Computed values

Within r2SCANh, montebrasite (LiAl(PO4)(OH)) is found to have a computed minimum direct band gap of 7.80 eV.

Within HISS, Cs2PdSe8 in #142 (on the r2SCAN+rVV10 structure) is found to have a computed minimum direct band gap of 2.41 eV.